First-principles data

r²SCAN ΔSCF on r²SCAN+rVV10 geometries run on hydroxylated α-Al2O3(0001), with 15.3 bridging OH per nm², O atom (in CH3AlClO3; bonded to O and Al; accepting an H bond from O) of the adsorbed product of the step O-AlMeCl* + O3 → O-AlCl(OOOMe)* (earlier: AlMe2Cl monomer binds at O-H and loses Me as CH4), coverage 0.73 per nm² (remark: not checked against measurements; the product may have lower forms; less sure, as electrons probably drifted into a level that the hole pulls down) finished: O 1s core-level shift (CLS) from O bonded to O in the free O₃ molecule = -5.65 eV, final-state part of ΔBE(O 1s) vs. O bonded to O in O₃(g) = -1.89 eV
HSE06 on r²SCAN geometries run on a-In-Zn-O (cation ratio In:Zn = 1:2), H atom (neighbours Zn at 1.87 Å (which has 3 O), In at 1.92 Å (5 O), Zn at 1.93 Å (4 O); nearest O at 2.52 and 2.63 Å) at interstitial H (charge -1; as H on metal; nearest metals Zn at 1.9 Å, In at 1.9 Å, Zn at 1.9 Å, Zn at 3.2 Å and Zn at 3.2 Å) (remark: such values missed their lab check, which had only other elements; a learned potential made the glass; usually not the lowest form at this charge; includes a lasting rearrangement of the glass; the sign means little, as η is near 1) finished: C_Q(²H) = 0.032 MHz, electric field gradient asymmetry parameter = 0.95
DD-PBE0 on HSE06 geometries run on monoclinic HfO2 (space group P21/c), Nb on Hf's site next to interstitial O, charge 0, spin 1/2, about C1 symmetry, nucleus: Nb with 7 O at 1.93 to 2.33 Å, part of the defect, 3.66 Å from the atom with the most spin (remark: not checked against measurements; this charge is never the stable one) finished: CQ(⁹³Nb) = -76.4 MHz
r²SCAN run on beta-Ga₂O₃, hafnium–oxygen defect pair (Hf_Ga–Oᵢ), charge state +1, Ga site with 6 O neighbours at 1.94–2.07 Å and O site with 3 Ga neighbours at 1.84–1.94 Å (remark: such values missed their lab check) finished: O 1s initial-state CLS (binding-energy scale, perfect-crystal reference) of one atom at a distance of 1.1 Å from the defect centre = 2.26 eV, O 1s initial-state CLS (binding-energy scale, perfect-crystal reference) of one atom at a distance of 1.5 Å from the defect centre = 2.65 eV, initial-state O 1s BE shift vs. pristine bulk (one atom at 2.2 Å from the defect center, lower-valued of 2 distinct environments there) = 0.35 eV, initial-state chemical shift of the oxygen 1s binding energy, referenced to the perfect lattice, for the atom with the higher value of 2 distinct kinds lying 2.2 Å from the centre of the defect = 0.56 eV, initial-state O 1s BE shift vs. pristine bulk (one atom at 2.6 Å from the defect center, lower-valued of 2 distinct environments there) = 0.43 eV, initial-state chemical shift of the oxygen 1s binding energy, referenced to the perfect lattice, for the atom with the higher value of 2 distinct kinds lying 2.6 Å from the centre of the defect = 0.49 eV
binary-encounter-Bethe (BEB) theory on G0W0 levels//ωB97X-D3(BJ) run on gaseous OsOF4, name: tetrafluorooxoosmium (remark: not checked against measurements) finished: total electron-impact ionization cross section Q_ion(100 eV) = 10.5 Å², total electron-impact ionization cross section Q_ion(200 eV) = 9.66 Å², total electron-impact ionization cross section Q_ion(500 eV) = 6.39 Å², total electron-impact ionization cross section Q_ion(1000 eV) = 4.07 Å²
HSE06 on r²SCAN geometries run on a-Ga-Zn-O (cation ratio Ga:Zn = 1:2), Zn atom (neighbours O at 1.90, 1.96 and 2.05 Å; H at 1.68 Å; nearest metal Zn at 2.79 Å; 1.68 Å from the defect) at an O vacancy holding two H (charge +2; as one H on metal and a hydroxyl; the missing O was bonded to 4 Zn; nearest metals Zn at 1.8 Å, Zn at 1.9 Å, Zn at 2.1 Å, Zn at 2.4 Å and Zn at 3.4 Å) (remark: such values missed their lab check; a learned potential made the glass; the sign means little, as η is near 1) finished: electric quadrupole interaction constant C_Q(⁶⁷Zn) = -17.3 MHz, electric field gradient asymmetry parameter = 0.96
DD-PBE0 on HSE06 geometries run on 4H-SiC (space group P63mc), Be on C's site, 4H polytype, charge +1, spin 3/2, on the quasi-cubic site of C, about C3v symmetry (remark: such values missed their lab check; this charge is never the stable one; not corrected for spin contamination; values under 150 MHz may be the supercell's) finished: DSS = -94 MHz, magnitude of the transverse zero-field splitting from dipolar spin-spin coupling alone = 0.00 MHz
r²SCAN run on CuZn(1 1 1) surface (space group No. 221), 16.9 Å slab model cleaved along a stepped path, 4.13 Å by 7.15 Å cell, Cu atom 1.38 Å deeper than the atom nearest the vacuum (remark: may depend on the slab's thickness) finished: net Bader charge = -0.23 e, closest Cu-Zn contact = 2.5 angstrom
r²SCAN+rVV10 run on Y-doped polar orthorhombic HfO₂ (Pca2₁) with Y on 6.25% of cation sites and charge-compensating vacancies on 1.56% of O sites, epitaxial constraint: polar phase (001), biaxial strain +2%, orientation of lowest energy for this phase, 1 SQS, Hf₃₀Y₂O₆₃ (remark: not checked against measurements) finished: film energy relative to the polar orthorhombic phase (Pca2_1) film = -15.8 meV per formula unit
GGA-PBEsol run on OH-terminated α-cristobalite SiO₂(101) with 4.9 single Si-OH groups per nm², band of the O-H stretch of OH bonded to Si (one mode per cell) at the reacting site after the step O-HfCl3* + HCOOH → O-HfCl2(O2CH)* + HCl (earlier: HfCl4 binds at O-H and loses Cl as HCl), cell area 1.6 nm² (remark: such values missed their lab check in r2SCAN+rVV10; another conformer than in r2SCAN+rVV10; the product may have lower forms) finished: harmonic frequency = 3633 1/cm
HISS run on an O vacancy near the interface of HfO2/SiO2 on Si(001), 2.8 Å into the amorphous HfO2 from interface 3, the second interface of SiO2 with HfO2, at a site bonded to 4 Hf, Fermi level at the VBM of Si, against O2 molecules (remark: one site in one model; the defect moves or rebonds away from this site; a lower structure may be missing; not checked against measurements) finished: E_form(q = +2) = 4.83 eV
PBEsol ΔSCF on r²SCAN+rVV10 geometries run on bare Ru(0001), surface Ru atom (bonded to 9 Ru, and to 2 C and 2 Co of the adsorbate; 0.2 Å above the adsorbate-free surface's top heavy atom) beside intact adsorbed dicobalt hexacarbonyl tert-butylacetylene, coverage 0.63 per nm² (remark: its lab check passed, but had no case like this; partly dissociated, with a bond stretched by over 18%) finished: Ru 3d5/2 binding energy (referenced to the Fermi level, calibrated to one measured line) = 279.87 eV, ΔEB(Ru 3d5/2) relative to the substrate line = -0.13 eV